Computed values

At the Stillinger-Weber (force field) level, a (100) slab of mercury zinc telluride (Hg₂ZnTe₃) (Imm2) (9.1 Å film) shows a surface energy γ of 0.51 J/m².

At the RPBE level, a (101̄0) slab of indium nitride (InN) (6.2 Å film) (remark: doubtful: it includes the strain energy of another functional's geometry) shows a surface energy γ of 1.03 J/m².

According to DFT-PBE, Zr₂GeSi₃ (001) (C2/m) (14.9 Å film) has a surface energy γ of 1.25 J/m².

According to SevenNet-0 (machine-learned potential), the (11-20) surface of KO3Cl phase II (R3m) (14.3 Å film) has a surface energy γ of 0.12 J/m².

As measured, SiO2 (amorphous) has a mean surface energy of 0.259 J/m² (296 K, surface in air, HF solution calorimetry). At the non-SCC DFTB (tight binding) level, the (110) surface of orthorhombic tridymite (SiO2) (C2221) (4.4 Å film) shows a surface energy γ of 0.71 J/m².

At the EAM (force field) level, a (001) slab of TaW₂ intermetallic (Fmmm) (6.8 Å film) shows a surface energy γ of 2.52 J/m².

According to DFT-PBEsol, a (110) slab of potassium manganese iron arsenide (KMnFeAs₂) (Cmme) (9.7 Å film) has a surface energy γ of 1.05 J/m².

At the DFT-PBEsol level, the (010) surface of TiPdSi2 (Pmc21) (9.5 Å film) shows a surface energy γ of 1.54 J/m².